Simulation summary

r²SCAN+rVV10 run on orthorhombic La7AsP5 (Cmcm, no. 63) finished: band centre from the Fermi level (filled shells, As 4p) = -2.56 eV, electrons per atom (filled shells, P 3p) = 3.8, band centre from the Fermi level (filled shells, P 3p) = -2.43 eV